crystal; symmetry; functional; formation enthalpy [eV/atom]; experimental value
alpha-Ta5Si3; -; r²SCAN0; -0.81; formation enthalpy = -334.7 kJ/mol (tetragonal, 298 K)
Ba4Au3Ge20; Pm-3n; PBE; -0.33; -
Ba3MgTa2O9; P-3m1; PBE+D3; -3.10; -
HgF; No. 139; revPBE+D3; -1.14; formation enthalpy = -485.3 kJ/mol for Hg2F2, or -1.257 eV/atom (298.15 K)
Cr2O3; No. 167; r2SCAN; -2.44; formation enthalpy = -1140 kJ/mol (trigonal, 298 K)
CuSiO3·H2O; R-3; r²SCAN+rVV10; -1.73; formation enthalpy = -1.761 eV/atom (dioptase)
Tl2CeP2S7; No. 14; r²SCAN, corrected for spin-orbit coupling; -0.88; -
tetragonal FeTe; -; r²SCAN+rVV10; -0.10; -